Simulation summary

Crystal, Symmetry, Case, Method, Energy difference ΔE with respect to the unstrained lattice [meV per atom], Average of the two in-plane principal stresses (tension taken as positive) [GPa]
Fe3CoNi8, Pmmm, -0.75% biaxial strain in the (100) plane, EAM (force field), 0.596, -1.188